DFT results

## Cs2LiBr3 (space group No. 63)
r2SCAN+rVV10 results
density: 4.01 g/cm³
energy above competing phases: 5 meV/atom
cohesive energy: 3.22 eV/atom

## Ag2Ga2TeS3 (space group No. 5)
r2SCAN+rVV10 results
density: 5.19 g/cm³
energy above competing phases: 24 meV/atom
cohesive energy: 3.54 eV/atom

## Ba2CrO5 (space group No. 12)
DFT (r2SCAN) results
density: 4.65 g/cm³
energy above competing phases: 8 meV/atom
cohesive energy: 5.32 eV/atom

## Sb2TeSe2 (space group R3m)
r2SCAN+rVV10 results
density: 6.05 g/cm³
energy above competing phases: 9 meV/atom
cohesive energy: 2.93 eV/atom